Within r2SCAN meta-GGA, Y$_2$AlSi$_2$ (Immm) is found to have a formation energy per atom of -0.78 eV atom⁻¹.
NaTaPd$_6$ (P4/mmm) was studied in r2SCAN meta-GGA, where its formation energy per atom equals -0.28 eV atom⁻¹.
Ba$_6$AsH$_6$I$_3$ (R$\bar{3}$m) was studied in r2SCAN meta-GGA, where its formation energy per atom equals -1.22 eV atom⁻¹.
Cu$_2$ZnSnSe$_3$S (P1) was studied in r2SCAN meta-GGA, where its formation energy per atom equals -0.50 eV atom⁻¹.
Mg4B6O13 (I-43m) was studied in HSEsol, where its formation energy per atom equals -2.77 eV atom⁻¹.
AgBOS (P2$_1$) was studied in r2SCAN+rVV10, where its formation energy per atom equals -1.12 eV atom⁻¹.
Within optB86b-vdW, LaBiOSe$_2$ (P4/nmm) is found to have a formation energy per atom of -1.81 eV atom⁻¹.
Al$_2$N (P3m1) was studied in r2SCAN meta-GGA, where its formation energy per atom equals -0.99 eV atom⁻¹.
Within r2SCAN meta-GGA, Hg$_2$SiSe$_4$ (I$\bar{4}$) is found to have a formation energy per atom of -0.38 eV atom⁻¹.
Sc$_{27}$GeN$_{24}$ (P4/mmm) was studied in r2SCAN meta-GGA, where its formation energy per atom equals -2.05 eV atom⁻¹.
Within r2SCAN meta-GGA, Co$_2$NiGe$_3$ (Pnma) is found to have a formation energy per atom of -0.14 eV atom⁻¹.
RhPt$_2$ (P$\bar{3}$m1) was studied in r2SCAN+rVV10, where its formation energy per atom equals -0.01 eV atom⁻¹.
ordered Rb$_{0.5}$K$_{0.5}$Si (I4$_1$/acd) was studied in r2SCAN meta-GGA, where its formation energy per atom equals -0.12 eV atom⁻¹.
In(SeO$_4$)(OH) (P2$_1$2$_1$2$_1$) was studied in HSE06+D3, where its formation energy per atom equals -1.09 eV atom⁻¹.
K2S3O6 (Pnma) was studied in r2SCAN meta-GGA, where its formation energy per atom equals -1.60 eV atom⁻¹. In the lab, K2S3O6 (Pnma) shows a formation enthalpy of -1.615 eV/atom.
BaSe$_3$S$_4$ (P$\bar{1}$) was studied in r2SCAN+rVV10, where its formation energy per atom equals -0.60 eV atom⁻¹.